DFT results

ordered Hf0.5Ti0.5B2 in #191 | DFT (r2SCAN) | magnetic moment per atom: 0.00 μ_B/atom
AlLuO3 in #194 | DFT (r2SCAN) | magnetic moment per atom: 0.00 μ_B/atom
monoclinic Cu2GeS3 | hybrid DFT (HSE06) | magnetic moment per atom: 0.00 μ_B/atom
ordered Na0.25Li0.75F in #166 | DFT (r2SCAN) | magnetic moment per atom: 0.00 μ_B/atom
ordered BeTe0.6Se0.4 in #119 | r²SCAN+rVV10 | magnetic moment per atom: 0.00 μ_B/atom
BiBr3 in #58 | r²SCAN+D4 | magnetic moment per atom: 0.00 μ_B/atom
CuPt2Li in #187 | DFT (r2SCAN) | magnetic moment per atom: 0.00 μ_B/atom
Ca2SiI6 in #148 | r²SCAN+rVV10 | magnetic moment per atom: 0.00 μ_B/atom